Q: What does hybrid DFT (HSE06) give for the (100) surface of Rb4KF5 (I4/m) (8.8 Å film)?
A: The calculated lowest direct bandgap is 6.305 eV.

Q: What does hybrid DFT (HSE06) give for the (100) surface of tetragonal caesium uranate (Cs2UO4) (#139) (4.4 Å thick film)?
A: The calculated lowest direct bandgap is 3.647 eV.

Q: What does HSEsol give for the (110) surface of monoclinic TlInF3 (#12) (12.5 Å thick film)?
A: The calculated lowest direct bandgap is 3.472 eV.

Q: What does hybrid DFT (HSE06) give for the (100) surface of monoclinic GeSi2 (#11) (H-terminated 11.0 Å slab)?
A: The calculated lowest direct bandgap is 1.777 eV and the γ (relative to bulk and molecular H2) is 0.598 J m-2.